1. gaseous BO⁺, singlet, cation of: boron monoxide: ωB97X-D3(BJ) interatomic distance d(B-O) 1.186 angstrom
2. clean Mo(110), reaction AlMe3 → C3H8Al* + H* (by C-H scission; AlMe3 = trimethylaluminium), lateral cell area: 1.12 nm²: r²SCAN+rVV10 C–H separation at the saddle point for the bond that breaks 1.68 angstrom, lower limit of the transition-state imaginary frequency 806 cm⁻¹